First-principles data

## SiGe oxide etching by acid hydrolysis with H3O⁺(aq) (cluster GeF3-OSiH3, Ge-O bond broken), 3 further explicit waters, etchant at 1 mol/L, associative path
ωB97M-V/SMD//B3LYP-D4 results
remark: this method missed its lab check
gas-phase electronic part of the Gibbs energy barrier at 25 °C: 78.0 kJ/mol
continuum solvation part of the Gibbs energy barrier at 25 °C: -27.0 kJ/mol
zero-point part of the Gibbs energy barrier at 25 °C: -2.8 kJ/mol
thermal enthalpy part of the Gibbs energy barrier at 25 °C: -1.6 kJ/mol
entropic (-TΔS) part of the Gibbs energy barrier at 25 °C: 1.9 kJ/mol

## cleavage of the Si-N bond in Si(NH2)2(OH)-NHSiH3 (a Si3N4 model cluster) by aqueous F⁻, 1 further explicit water, etchant at 1 mol/L, associative path
ωB97M-V/SMD//B3LYP-D4 results
remark: this method missed its lab check; with so few waters the barrier may be far off; ωB97M-V's Si-N barriers are far below those from measured etch rates
gas-phase electronic part of the Gibbs energy barrier at 25 °C: 32.2 kJ/mol
continuum solvation part of the Gibbs energy barrier at 25 °C: 18.2 kJ/mol
zero-point part of the Gibbs energy barrier at 25 °C: -7.5 kJ/mol
thermal enthalpy part of the Gibbs energy barrier at 25 °C: -2.6 kJ/mol
entropic (-TΔS) part of the Gibbs energy barrier at 25 °C: 7.1 kJ/mol

## the aqueous cleavage of the Ge-Si bond of GeH2(SiH3)-SiH3 (a cluster model of SiGe) by HF, 4 further explicit waters, etchant at 1 mol/L, direct path with no adduct
ωB97M-V/SMD//B3LYP-D4 results
remark: this method missed its lab check; ωB97M-V's barriers for Ge and SiGe are far above those from measured etch rates
gas-phase electronic part of the Gibbs energy barrier at 25 °C: 155.0 kJ/mol
continuum solvation part of the Gibbs energy barrier at 25 °C: -24.3 kJ/mol
zero-point part of the Gibbs energy barrier at 25 °C: -6.4 kJ/mol
thermal enthalpy part of the Gibbs energy barrier at 25 °C: 3.8 kJ/mol
entropic (-TΔS) part of the Gibbs energy barrier at 25 °C: 44.0 kJ/mol

## the aqueous cleavage of the Si-O bond of SiF3-OSi(OH)3 (a cluster model of SiO2) by HF, 4 further explicit waters, etchant at 1 mol/L, associative path
ωB97M-V/SMD//B3LYP-D4 results
remark: this method missed its lab check
gas-phase electronic part of the Gibbs energy barrier at 25 °C: 45.5 kJ/mol
continuum solvation part of the Gibbs energy barrier at 25 °C: -21.2 kJ/mol
zero-point part of the Gibbs energy barrier at 25 °C: -1.2 kJ/mol
thermal enthalpy part of the Gibbs energy barrier at 25 °C: -2.1 kJ/mol
entropic (-TΔS) part of the Gibbs energy barrier at 25 °C: 4.4 kJ/mol

## aqueous cleavage of the Si-O bond of SiF3-OAl(OH)3⁻ (a cluster model of a silicate of Al) by water (helped by H3PO4), 3 further explicit waters, etchant at 1 mol/L, associative path
ωB97M-V/SMD//B3LYP-D4 results
remark: this method missed its lab check; the vibrations don't confirm a saddle; the metal has fewer neighbors than in many solids, so may react far more easily than its film; the metal may hold too few waters; forms with a further bridge, which can be much lower, were left out
gas-phase electronic part of the Gibbs energy barrier at 25 °C: -46.3 kJ/mol
continuum solvation part of the Gibbs energy barrier at 25 °C: 84.7 kJ/mol
zero-point part of the Gibbs energy barrier at 25 °C: -2.8 kJ/mol
thermal enthalpy part of the Gibbs energy barrier at 25 °C: -1.7 kJ/mol
entropic (-TΔS) part of the Gibbs energy barrier at 25 °C: 3.1 kJ/mol

## the aqueous cleavage of the Si-N bond of Si(NHSiH3)(NH2)2-NHSiH3 (a cluster model of silicon nitride) by H2F3⁻, 3 further explicit waters, etchant at 1 mol/L, associative path
ωB97M-V/SMD//B3LYP-D4 results
remark: this method missed its lab check; probably overstates the barrier, as another protonated group would leave first; ωB97M-V's Si-N barriers are far below those from measured etch rates
gas-phase electronic part of the Gibbs energy barrier at 25 °C: 65.1 kJ/mol
continuum solvation part of the Gibbs energy barrier at 25 °C: -29.1 kJ/mol
zero-point part of the Gibbs energy barrier at 25 °C: 3.4 kJ/mol
thermal enthalpy part of the Gibbs energy barrier at 25 °C: -2.7 kJ/mol
entropic (-TΔS) part of the Gibbs energy barrier at 25 °C: 5.3 kJ/mol

## cleavage of the indium-nitrogen (In-N) bond of the InN model cluster In(OH)2(H2O)-NHIn(OH)2(H2O) by H2O2 in water, the O-O bond of H2O2 remaining whole, 3 further explicit waters, etchant at 1 mol/L, a path on which the metal first binds the new group
ωB97M-V/SMD//B3LYP-D4 results
remark: this method missed its lab check; the metal has fewer neighbors than in many solids, so may react far more easily than its film; the metal may hold too few waters; ωB97M-V's barriers on metals are below measured ones; forms with a further bridge, which can be much lower, were left out
gas-phase electronic part of the Gibbs energy barrier at 25 °C: 41.9 kJ/mol
continuum solvation part of the Gibbs energy barrier at 25 °C: 15.4 kJ/mol
zero-point part of the Gibbs energy barrier at 25 °C: 0.3 kJ/mol
thermal enthalpy part of the Gibbs energy barrier at 25 °C: -2.4 kJ/mol
entropic (-TΔS) part of the Gibbs energy barrier at 25 °C: 4.5 kJ/mol